DFT results

With PBE, we obtain for a sheet of ordered W0.5Mo0.5Te2 (uniaxially strained by +2% along a shortest lattice vector, transverse dimensions unchanged) a DOS at the Fermi level of 0.140 states/eV per atom.
Calculations on ordered Sn0.5Ge0.5 (space group C2/m, monoclinic) (under biaxial strain of +0.75% in the (001) plane) with r²SCAN yield a DOS at the Fermi level of 0.461 states/eV per atom.
With LDA, we obtain for hexagonal close-packed Ni (remark: doubtful) a DOS at the Fermi level of 2.027 states/eV per atom.
With PBEsol, we obtain for Bi2RuFeO6 (space group R3) (+2% biaxial strain in the (0001) plane) a DOS at the Fermi level of 0.569 states/eV per atom, a maximum atom-resolved spin moment of 3.610 μB, a strain energy of 7.195 meV/atom and a half-trace of the in-plane stress tensor (compression negative) of 4.962 GPa.
With PBEsol, we obtain for Mo2Co3Pd3 (space group Pmmm, orthorhombic) (same cell size and shape as Mo2Co3Ni3) a DOS at the Fermi level of 1.261 states/eV per atom.
With rSCAN, we obtain for ScAg4 (space group I4/m, tetragonal) (pressure: 8 GPa) a DOS at the Fermi level of 0.318 states/eV per atom.
Calculations on Ti3Zn (space group Pm-3m, cubic) with PBEsol yield a DOS at the Fermi level of 0.957 states/eV per atom and an avg. Fermi velocity vF of 1.992 10⁵ m/s.
Calculations on ordered FeSe0.75Te0.25 (space group Pmm2, orthorhombic) (under biaxial strain of +2% in the (001) plane) with PBEsol yield a DOS at the Fermi level of 1.063 states/eV per atom, a maximum atom-resolved spin moment of 2.076 μB and a half-trace of the in-plane stress tensor (compression negative) of 2.692 GPa.
Calculations on Ba2TiRuO6 (space group Fm-3m, cubic) (initial space group: Fm-3m) with PBEsol yield a DOS at the Fermi level of 0.231 states/eV per atom, a spin polarisation in the vicinity of the Fermi level of -98.52 % and a maximum atom-resolved spin moment of 1.052 μB.
With PBEsol, we obtain for RhSn (space group P6_3/mmc, hexagonal) a DOS at the Fermi level of 0.421 states/eV per atom and an avg. Fermi velocity vF of 6.967 10⁵ m/s.
With PW91, we obtain for CoNiSi (space group F-43m, cubic) a DOS at the Fermi level of 1.352 states/eV per atom, an avg. Fermi velocity vF of 2.009 10⁵ m/s, a spin polarisation in the vicinity of the Fermi level of -55.87 % and a maximum atom-resolved spin moment of 0.904 μB.
Calculations on TaWCN (space group Cm, monoclinic) with LAK yield a DOS at the Fermi level of 0.070 states/eV per atom.
With PBE, we obtain for Pb2TiVS6 (space group Pmm2, orthorhombic) a DOS at the Fermi level of 0.229 states/eV per atom, a spin polarisation in the vicinity of the Fermi level of 92.55 % and a maximum atom-resolved spin moment of 0.951 μB.
With optB88-vdW, we obtain for Sr2IrNiO6 (space group I4/m, tetragonal) (pressure: 8 GPa) a DOS at the Fermi level of 0.329 states/eV per atom, a spin polarisation in the vicinity of the Fermi level of 30.88 % and a maximum atom-resolved spin moment of 1.610 μB.
With PBE, we obtain for TiCoCu2 (space group P4mm) (at 4.5 GPa) a DOS at the Fermi level of 0.454 states/eV per atom.
With PBE, we obtain for La2NiZnSe6 (space group R-3, rhombohedral) a DOS at the Fermi level of 0.555 states/eV per atom.